compound & symmetry & system & method & remark & result \\
\hline
single Ni atom on free-standing pristine h-BN monolayer & - & - & RPBE on r2SCAN+rVV10 geometries & the same calculation in r2SCAN+rVV10 missed its lab check & E$_{sheet}$ + E$_{free}$ atom − E$_{sheet}$+atom at the most stable site 0.43 eV; transition-state energy relative to the isolated atom, for passage through the sheet 4.52 eV \\
Al adatom on free-standing 1L 1H-WS$_{2}$ with one top-face S atom exchanged for O & - & - & rev-vdW-DF2 on r2SCAN+rVV10 geometries & the same calculation in r2SCAN+rVV10 missed its lab check & E$_{sheet}$ + E$_{free}$ atom − E$_{sheet}$+atom at the most stable site 1.65 eV; transition-state energy relative to the isolated atom, for passage through the sheet 3.31 eV; energy change from an adatom on the pristine sheet to the most stable site -0.61 eV; energy at the through-sheet saddle point with respect to an adatom on the defect-free sheet 4.35 eV \\
one Cu atom on free-standing monolayer 1H-WS2 with one S vacancy in the upper face & - & - & r2SCAN+rVV10 & this method missed its lab check & E$_{sheet}$ + E$_{free}$ atom − E$_{sheet}$+atom at the most stable site 3.11 eV; transition-state energy relative to the isolated atom, for passage through the sheet 2.46 eV; energy change on moving one Cu atom from the bulk to its most stable site 1.03 eV; E$_{f}$ of the penetration transition state (μ_Cu = bulk Cu) 6.60 eV; energy change from an adatom on the pristine sheet to the most stable site -1.66 eV; energy at the through-sheet saddle point with respect to an adatom on the defect-free sheet 3.91 eV \\
one sodium atom on a free-standing graphene sheet with a double-vacancy defect & - & - & RPBE on r2SCAN+rVV10 geometries & the same calculation in r2SCAN+rVV10 missed its lab check & E$_{sheet}$ + E$_{free}$ atom − E$_{sheet}$+atom at the most stable site 1.51 eV; transition-state energy relative to the isolated atom, for passage through the sheet 3.48 eV; energy change from an adatom on the pristine sheet to the most stable site -1.07 eV; energy at the through-sheet saddle point with respect to an adatom on the defect-free sheet 3.92 eV \\
one In atom on defect-free freestanding single-layer InSe & - & - & rev-vdW-DF2 on r2SCAN+rVV10 geometries & the same calculation in r2SCAN+rVV10 missed its lab check; may not be converged & E$_{sheet}$ + E$_{free}$ atom − E$_{sheet}$+atom at the most stable site 1.37 eV; transition-state energy relative to the isolated atom, for passage through the sheet 0.63 eV \\
one Mg atom on free-standing monolayer 1H-WSe2 with O in place of one Se of the upper face & - & - & RPBE on r2SCAN+rVV10 geometries & the same calculation in r2SCAN+rVV10 missed its lab check & E$_{sheet}$ + E$_{free}$ atom − E$_{sheet}$+atom at the most stable site 0.32 eV; transition-state energy relative to the isolated atom, for passage through the sheet 4.22 eV; energy change from an adatom on the pristine sheet to the most stable site -0.38 eV; energy at the through-sheet saddle point with respect to an adatom on the defect-free sheet 4.16 eV \\
one copper atom on an unsupported 1H-WSe$_{2}$ monolayer with a pair of selenium vacancies stacked directly above one another in the two faces & - & - & HSE06+rVV10 on r2SCAN+rVV10 geometries & the same calculation in r2SCAN+rVV10 missed its lab check & E$_{sheet}$ + E$_{free}$ atom − E$_{sheet}$+atom at the most stable site 2.68 eV; transition-state energy relative to the isolated atom, for passage through the sheet 0.18 eV; energy change from an adatom on the pristine sheet to the most stable site -1.77 eV; energy at the through-sheet saddle point with respect to an adatom on the defect-free sheet 1.09 eV \\
Rh & Fm-3m & O-O pair (interstitial O), 108-site supercell, 2.65 Å apart, sharing 1 host neighbour, each O beside 4 Rh & PBEsol on rescaled r2SCAN geometries & not checked against measurements; the interaction reaches far, so further shells and periodic images may matter & pair binding energy (positive when binding is favorable) 0.044 eV \\